Calculated properties

r2SCAN run on YbGa4 (I4/mmm) finished: minimum Ga–Ga interatomic distance = 2.42 angstrom, NN Yb–Ga separation = 3.26 angstrom
r2SCAN+U run on Li2VO(SO4)2 (I4cm) finished: mean Li Bader volume = 3.0 Å³, mean V Bader volume = 7.9 Å³, mean S Bader volume = 3.4 Å³, mean O Bader volume = 16.4 Å³